r2SCAN+rVV10 predicts that CsGaS2 (R-3m) (on the lattice of CsScS2) has a calculated lowest direct bandgap of 1.894 eV.
SevenNet-l3i5 (machine-learned potential) gives ordered Ba0.5Sr0.5LaAu2Sn2 (C2/m, #12) a ΔEf of -0.82 eV atom⁻¹.
HSE06 hybrid DFT predicts that AlIn4N2P3 (R3m, #160) has a volume of 20.2 Å^3/atom.
rVV10 gives Sn3SSe3Te2 (P3m1) a ΔEf of -0.23 eV atom⁻¹.
r2SCAN meta-GGA predicts that KCu3SSe (P3m1) has a static relative permittivity of 7.5.
optB86b-vdW gives CaY2SnO6 (R3) (remark: doubtful: it includes the strain energy of another functional's geometry) a ΔEf of -3.14 eV atom⁻¹.
optB88-vdW gives CrIr5 (P-62m) a volume of 14.2 Å^3/atom.
DFT-LDA gives anti-ThCr2Si2-type Er2BiO2 (I4/mmm) a net magnetization of 1.13 Bohr magnetons per atom.
PET-OMat-S (machine-learned potential) gives Au2AgNiIn2 (C2) a lowest zone-centre optic mode frequency (negative when imaginary) of 27.18 cm⁻¹.
HISS gives Ta2Zr5 (I4/mmm, #139) a calculated band gap of 0.00 eV.
GGA-PBEsol gives orthorhombic tin monosulfide (Pnma, #62) ((010) in-plane biaxial strain of -2.4%) (remark: doubtful: it relaxed to a cell whose proportions differ from the given one's by over 8%) a ΔE vs. the undeformed cell of 5.852 meV per atom and an average in-plane stress (σxx + σyy)/2 (tensile > 0) of -1.760 GPa.
PET-MAD-S 1.6 (machine-learned potential) gives ordered ZrIn0.5Al0.5 (P4/mmm, #123) a lowest zone-centre optic mode frequency (negative when imaginary) of 99.42 cm⁻¹.